First-principles data

Task: estimate the r²SCAN result for Y2Sc2Si2N (No. 139).
Answer: reflectance (450 nm) 37 %, reflectance (550 nm) 47 %, reflectance (633 nm) 48 % and reflectance (650 nm) 48 %

Task: estimate the r²SCAN result for Sc4MgAg5 (P4/mmm).
Answer: reflectance (450 nm) 44 %, reflectance (550 nm) 43 %, reflectance (633 nm) 48 % and reflectance (650 nm) 51 %

Q: What does r²SCAN give for MgZr3Ni8 (R3m)?
A: The reflectance (450 nm) is 57 %, the reflectance (550 nm) is 61 %, the reflectance (633 nm) is 64 % and the reflectance (650 nm) is 64 %.

Q: What does r²SCAN give for Pt6Cu5In (No. 10)?
A: The reflectance (450 nm) is 55 %, the reflectance (550 nm) is 56 %, the reflectance (633 nm) is 60 % and the reflectance (650 nm) is 61 %.

Q: What does r²SCAN give for Sc4NiPt5 (C2/m)?
A: The reflectance (450 nm) is 51 %, the reflectance (550 nm) is 52 %, the reflectance (633 nm) is 53 % and the reflectance (650 nm) is 54 %.

Q: What does r²SCAN give for Y3Mg3PdCuAg (No. 174)?
A: The reflectance (450 nm) is 53 %, the reflectance (550 nm) is 65 %, the reflectance (633 nm) is 65 % and the reflectance (650 nm) is 64 %.

Q: What does r²SCAN give for LuNi4B (No. 191)?
A: The reflectance (450 nm) is 60 %, the reflectance (550 nm) is 61 %, the reflectance (633 nm) is 62 % and the reflectance (650 nm) is 62 %.

Q: What does r²SCAN give for Mg2AlSn (I4/mmm)?
A: The reflectance (450 nm) is 77 %, the reflectance (550 nm) is 76 %, the reflectance (633 nm) is 79 % and the reflectance (650 nm) is 77 %.

Q: What does r²SCAN give for SrRh2Cu (R3m)?
A: The reflectance (450 nm) is 55 %, the reflectance (550 nm) is 53 %, the reflectance (633 nm) is 50 % and the reflectance (650 nm) is 49 %.

Task: estimate the r2SCAN+U result for YbMnO4 (No. 141).
Answer: reflectance (450 nm) 19 %, reflectance (550 nm) 20 %, reflectance (633 nm) 17 % and reflectance (650 nm) 17 %

Task: estimate the r²SCAN result for NbAuZnGa (No. 47).
Answer: reflectance (450 nm) 44 %, reflectance (550 nm) 42 %, reflectance (633 nm) 43 % and reflectance (650 nm) 43 %

Task: estimate the r²SCAN result for Cu3Te2 (P-421m).
Answer: reflectance (450 nm) 31 %, reflectance (550 nm) 25 %, reflectance (633 nm) 22 % and reflectance (650 nm) 22 %

Task: estimate the r²SCAN result for AgIn3 (R-3m).
Answer: reflectance (450 nm) 85 %, reflectance (550 nm) 84 %, reflectance (633 nm) 82 % and reflectance (650 nm) 81 %

Task: estimate the r²SCAN result for YRhSn2 (No. 63).
Answer: reflectance (450 nm) 44 %, reflectance (550 nm) 46 %, reflectance (633 nm) 51 % and reflectance (650 nm) 52 %

Q: What does r²SCAN give for SmCuPb (No. 186)?
A: The reflectance (450 nm) is 48 %, the reflectance (550 nm) is 55 %, the reflectance (633 nm) is 59 % and the reflectance (650 nm) is 60 %.

Q: What does r²SCAN give for Sc2PdCu (Fm-3m)?
A: The reflectance (450 nm) is 24 %, the reflectance (550 nm) is 38 %, the reflectance (633 nm) is 56 % and the reflectance (650 nm) is 59 %.

Task: estimate the r²SCAN result for WRuPd (No. 63).
Answer: reflectance (450 nm) 59 %, reflectance (550 nm) 61 %, reflectance (633 nm) 62 % and reflectance (650 nm) 62 %

Q: What does r²SCAN give for ScMgRh (I4mm)?
A: The reflectance (450 nm) is 41 %, the reflectance (550 nm) is 45 %, the reflectance (633 nm) is 48 % and the reflectance (650 nm) is 48 %.

Q: What does r2SCAN+rVV10 give for Ba2Sb (No. 139)?
A: The reflectance (450 nm) is 36 %, the reflectance (550 nm) is 36 %, the reflectance (633 nm) is 33 % and the reflectance (650 nm) is 32 %.

Task: estimate the r²SCAN result for ScRuSn2 (No. 139).
Answer: reflectance (450 nm) 59 %, reflectance (550 nm) 60 %, reflectance (633 nm) 60 % and reflectance (650 nm) 60 %

Task: estimate the r2SCAN+rVV10 result for Sn2Se2S (No. 71).
Answer: reflectance (450 nm) 41 %, reflectance (550 nm) 43 %, reflectance (633 nm) 42 % and reflectance (650 nm) 42 %

Q: What does r²SCAN give for YAu2GaAl (No. 129)?
A: The reflectance (450 nm) is 45 %, the reflectance (550 nm) is 54 %, the reflectance (633 nm) is 60 % and the reflectance (650 nm) is 60 %.

Q: What does r²SCAN give for ScNi2Zn4 (No. 139)?
A: The reflectance (450 nm) is 52 %, the reflectance (550 nm) is 47 %, the reflectance (633 nm) is 54 % and the reflectance (650 nm) is 55 %.

Task: estimate the r²SCAN result for Sr2Cu3AuAl4 (No. 115).
Answer: reflectance (450 nm) 63 %, reflectance (550 nm) 67 %, reflectance (633 nm) 72 % and reflectance (650 nm) 71 %

Task: estimate the r²SCAN result for Ca4YAu5 (No. 123).
Answer: reflectance (450 nm) 42 %, reflectance (550 nm) 38 %, reflectance (633 nm) 66 % and reflectance (650 nm) 70 %

Q: What does r²SCAN give for HoPdGa (No. 62)?
A: The reflectance (450 nm) is 42 %, the reflectance (550 nm) is 53 %, the reflectance (633 nm) is 62 % and the reflectance (650 nm) is 63 %.

Task: estimate the r²SCAN result for Y3Ni2Si4 (No. 12).
Answer: reflectance (450 nm) 44 %, reflectance (550 nm) 45 %, reflectance (633 nm) 48 % and reflectance (650 nm) 48 %

Task: estimate the r²SCAN result for Hf3Ru2Pt (No. 123).
Answer: reflectance (450 nm) 40 %, reflectance (550 nm) 43 %, reflectance (633 nm) 52 % and reflectance (650 nm) 54 %

Task: estimate the r²SCAN result for VNi4Cu3 (No. 139).
Answer: reflectance (450 nm) 66 %, reflectance (550 nm) 69 %, reflectance (633 nm) 71 % and reflectance (650 nm) 72 %

Q: What does r²SCAN give for Sc3SiC3 (No. 63)?
A: The reflectance (450 nm) is 36 %, the reflectance (550 nm) is 37 %, the reflectance (633 nm) is 35 % and the reflectance (650 nm) is 35 %.

Task: estimate the r²SCAN result for Ti2Ni3CuAl2 (No. 156).
Answer: reflectance (450 nm) 53 %, reflectance (550 nm) 55 %, reflectance (633 nm) 56 % and reflectance (650 nm) 55 %

Task: estimate the r²SCAN result for Ag2Zn3 (No. 71).
Answer: reflectance (450 nm) 76 %, reflectance (550 nm) 80 %, reflectance (633 nm) 83 % and reflectance (650 nm) 83 %